{"formula": "Ca2LaGa6", "sg": "P6/mmm", "case": "(10-10) surface, 19.1 Å film", "xc": "HSEsol", "remark": "doubtful: it includes the strain energy of another functional's geometry", "surface energy [J/m²]": 1.33}
{"formula": "Cd8SSeTe6", "sg": "Cm, no. 8", "xc": "evGW0@PBEsol", "calculated widest gap near the Fermi level [eV]": 0.885, "calculated gap between filled and empty levels [eV]": 0.885}
{"formula": "Hf2V3Fe", "sg": "R-3m, no. 166", "case": "neutral vacancy on the Hf sublattice (v_Hf), periodic cell with 24 atoms", "xc": "DFT (r2SCAN)", "mean outward shift of the defect site's first shell of neighbours [Å]": 0.021, "largest shift of a host atom [Å]": 0.095}
{"formula": "Pb2SeS", "sg": "P4/mmm", "case": "Cl substituting for Se, under +0.75% of biaxial strain in the (001) plane, 1 in 8", "xc": "DFT (PBEsol)", "lattice constant a [Å]": 4.281, "lattice constant c [Å]": 5.993, "mean distance from the doped site to its 6 nearest neighbours [Å]": 3.084, "change in volume per atom [%]": -0.029}
{"formula": "AgCu2", "sg": "I4/mmm, no. 139", "case": "neutral vacancy on the Ag sublattice (V_Ag), periodic cell with 27 atoms", "xc": "AM05", "density of states within about 0.4 eV of the Fermi level [states/eV per atom]": 0.278}
{"formula": "FePt2Ni", "sg": "P4/mmm", "xc": "HSE03", "largest spin moment on one atom [μB]": 3.718}
{"formula": "Pt5SbSi", "sg": "P4/mmm", "xc": "DFT (PBEsol)", "density of states within about 0.4 eV of the Fermi level [states/eV per atom]": 0.454}
{"formula": "Zr6CuAs2(10-10) surface", "sg": "P-62m, no. 189", "case": "6.4-Å-thick slab", "xc": "DFT (r2SCAN)", "work function [eV]": 3.67}
{"formula": "Ca2Ru2O7", "sg": "Imma", "xc": "DFT (r2SCAN)", "lattice constant a [Å]": 7.151, "lattice constant b [Å]": 10.09, "lattice constant c [Å]": 7.352}
{"formula": "CrFePd5Pt", "sg": "Amm2, no. 38", "xc": "DFT (r2SCAN)", "formation energy [eV per atom]": -0.18}
{"formula": "Y3Cu2Ga7", "sg": "C2/m, no. 12", "case": "Ga-site Si (Si_Ga) (7-fold site), substitution level 1/21", "xc": "DFT (r2SCAN)", "density of states within about 0.4 eV of the Fermi level [states/eV per atom]": 0.277}
{"formula": "V4N2PAs", "sg": "P-6m2", "case": "(11-20) surface, 6.0 Å film", "xc": "vdW-DF3-opt1", "remark": "doubtful: it includes the strain energy of another functional's geometry", "surface energy [J/m²]": 2.04}
{"formula": "AlSbSe4", "sg": "C2/m, no. 12", "case": "neutral vacancy on the Al sublattice (V_Al), 36-atom supercell, referenced to the pure elements", "xc": "rVV10", "remark": "doubtful: it relaxed to a cell whose proportions differ from the given one's by over 8%", "formation energy [eV]": 2.82}
{"formula": "Ba6Pt2Au(10-10) surface", "sg": "P-31m, no. 162", "case": "13.7-Å-thick slab", "xc": "PET-MAD-S 1.6 (machine-learned potential)", "surface energy [J/m²]": 0.57}
{"formula": "Ba2AuSb", "sg": "P4/mmm", "case": "neutral Au vacancy, 32-atom cell, from the pure elements", "xc": "optB88-vdW", "remark": "doubtful: it includes the strain energy of another functional's geometry", "formation energy [eV]": 1.07}
{"formula": "YIrAsO", "sg": "P4/nmm, no. 129", "case": "neutral N interstitial (N_i), periodic cell with 32 atoms", "xc": "hybrid DFT (HSE06)", "density of states within about 0.4 eV of the Fermi level [states/eV per atom]": 0.149}
{"formula": "Mn3Fe2Co", "sg": "Cmm2", "xc": "PBEsol+DMFT", "largest lasting moment of a d shell in the paramagnet [μB]": 1.691, "largest instantaneous moment of a d shell [μB]": 2.547}
{"formula": "Pt3Au", "sg": "R-3m, no. 166", "xc": "hybrid DFT (HSE06)", "density of states within about 0.4 eV of the Fermi level [states/eV per atom]": 0.824}
{"formula": "LaAg3Al", "sg": "I4mm", "case": "(100) surface, 6.4 Å film", "xc": "hybrid DFT (HSE06)", "work function [eV]": 3.36}
{"formula": "In2AlGa3As4Sb2", "sg": "P1, no. 1", "xc": "DFT (r2SCAN)", "formation energy [eV per atom]": -0.37}
{"formula": "Cr2TeO6", "case": "thin (001)-oriented layer, thickness of about 9 Å, with substitution of the outermost O by S", "xc": "DFT (LDA)", "ionization energy [eV]": 5.53}
{"formula": "Ti5WRu4", "sg": "P4/mmm", "case": "neutral Ti vacancy (site 1 of 3), 40-atom cell", "xc": "DFT (r2SCAN)", "density of states within about 0.4 eV of the Fermi level [states/eV per atom]": 0.569}
{"formula": "Rh8Ni", "sg": "I4/mmm, no. 139", "xc": "DFT (PBEsol)", "remark": "without LO-TO splitting", "highest zone-center phonon [cm⁻¹]": 237}
{"formula": "Sr3In2As4", "sg": "C2/m", "case": "(010) surface, 8.7 Å film", "xc": "DFT (r2SCAN)", "ionization energy [eV]": 3.81}
{"formula": "AuSb", "sg": "Pnma, no. 62", "xc": "DFT (r2SCAN)", "remark": "doubtful", "density of states within about 0.4 eV of the Fermi level [states/eV per atom]": 0.471}
{"formula": "C15 ZrCo2", "sg": "Fd-3m", "case": "Ta substituting for Zr, 1 in 8", "xc": "DFT (r2SCAN)", "lattice constant a [Å]": 6.818, "mean distance from the doped site to its 16 nearest neighbours [Å]": 2.826, "change in volume per atom [%]": -0.936}
{"formula": "HfPd9Zn2", "sg": "P4/mmm, no. 123", "case": "Pd-site Au (Au_Pd) (site 3 of 4), substitution level 1/18", "xc": "hybrid DFT (HSE06)", "density of states within about 0.4 eV of the Fermi level [states/eV per atom]": 0.529}
{"formula": "Cs2CuAgCrTe4", "sg": "Cm", "xc": "SevenNet-0 (machine-learned potential)", "shear modulus (Hill average) [GPa]": 7.87, "Young's modulus (Hill average) [GPa]": 21.12, "highest zone-centre vibration of the computed cell [cm⁻¹]": 187.2, "energy of mixing from Cs2Cu2CrTe4 and Cs2Ag2CrTe4 in the C2/m structure [meV/atom]": 8.814, "Poisson's ratio (Hill average)": 0.343, "longitudinal speed of sound in a polycrystal [km/s]": 2.411}
{"formula": "Hf5In(10-10) surface", "sg": "P-62m, no. 189", "case": "14.1-Å-thick slab", "xc": "MACE-MPA-0 (machine-learned potential)", "surface energy [J/m²]": 1.97}
{"formula": "MnFe5Ni6", "sg": "C2/m", "xc": "GAM", "remark": "doubtful: it includes the strain energy of another functional's geometry", "formation energy [eV per atom]": -0.02}
{"formula": "ordered Si0.5Ge0.4Sn0.1", "sg": "Cm, no. 8", "case": "neutral vacancy on the Ge sublattice (V_Ge) (next to 1 Ge, 2 Si and 1 Sn), periodic cell with 30 atoms", "xc": "DFT (r2SCAN)", "calculated gap between filled and empty levels [eV]": 0.000}
{"formula": "Ga6NPAs4", "sg": "Cm", "case": "neutral As-on-Ga antisite (site 4 of 6), 36-atom cell, from the pure elements", "xc": "DFT (r2SCAN)", "formation energy [eV]": 1.65}